DFT results

[r2SCAN] CdCs2GeCl6 [Fm-3m]: magnetic moment = 0.00 μB/atom
[r²SCAN+rVV10] YH2Br [R-3m]: magnetic moment = 0.00 μB/atom
[r2SCAN] Fe2Ba3PoO5 [P4/mmm]: magnetic moment = 0.00 μB/atom
[r2SCAN] Sn4Mo4Ta [I4/m]: magnetic moment = 0.00 μB/atom
[r²SCAN+U] Mn2O5P [C2/c]: magnetic moment = 0.00 μB/atom
[r2SCAN] Zr4PtSi [P4/nbm]: magnetic moment = 0.00 μB/atom
[HSE06+D3] B3SeS4 [P1]: magnetic moment = 0.00 μB/atom
[r2SCAN] TaNCl [Pmmn]: magnetic moment = 0.00 μB/atom
[r2SCAN] Al2SrO4 [Pc]: magnetic moment = 0.00 μB/atom
[r2SCAN] CoCuCs3O5 [P-1]: magnetic moment = 0.00 μB/atom
[HSEsol] MoSCl [F-43m]: magnetic moment = 0.00 μB/atom
[r2SCAN] Ru6Gd2BC [Fm-3m]: magnetic moment = 1.41 μB/atom
[PBE] SnCuEr [P6_3mc] (remark: 4f moments left out): magnetic moment = 0.00 μB/atom
[PBE] IrLaB [P2_13]: magnetic moment = 0.00 μB/atom
[r²SCAN+rVV10] Cu2AgI3 [Cmme]: magnetic moment = 0.00 μB/atom
[r2SCAN] CrTiB2 [Pmc2_1]: magnetic moment = 0.00 μB/atom
[PBE] VAlO3 [C2/m]: magnetic moment = 0.40 μB/atom
[r²SCAN+rVV10] Ni2KO4 [Pmmn] (remark: the magnetic order is undecided): magnetic moment = 0.14 μB/atom
[r2SCAN] RhCeGe3 [I4mm] (remark: the magnetic order is undecided): magnetic moment = 0.00 μB/atom
[r2SCAN] IrBS3 [P-31m]: magnetic moment = 0.00 μB/atom
[PBE] LuSCl [Pmmn]: magnetic moment = 0.00 μB/atom
[HSE06] NaLiB2H8 [P3m1]: magnetic moment = 0.00 μB/atom
[r2SCAN] Cd2LuLi [Fm-3m]: magnetic moment = 0.00 μB/atom
[r²SCAN+rVV10] Pd3TeSe5 [P2_1]: magnetic moment = 0.00 μB/atom